Computed values

TlScHfSe<sub>4</sub> in Pnma by HSE06 -> calculated min. direct gap 1.58 eV
MnHfMoO<sub>7</sub> in P-3 by r2SCAN+U+rVV10 -> volume 12.7 A^3/atom